DFT results

crystal; symmetry; functional; result
InAl3Ga2N6; Pm; PET-MAD-S 1.6 (machine-learned potential); energy of mixing from InGa5N6 and InAl5N6 in the Pm structure -5.114 meV/atom
CoNiSi2; Pmn21; PBEsol; density of states within about 0.4 eV of the Fermi level 0.347 states/eV per atom